Simulation summary

At the r2SCAN level, MgAl2 (space group Cmmm) shows a volume per atom of 18 Å3/atom.

According to rVV10, MoPF (space group P-6m2) has a net spin moment of 0.1 Bohr magnetons per atom.